{"compound": "KNp4O12", "space_group": "#12", "method": "r2SCAN+U", "nearest neighbours (Np–O) [Å]": 1.87, "nearest neighbours (K–O) [Å]": 2.89}
{"compound": "Li5MnO4", "space_group": "#2", "method": "r2SCAN+U", "mean Bader charge (Li) [e]": 0.88, "mean Bader charge (Mn) [e]": 1.71, "mean Bader charge (O) [e]": -1.52}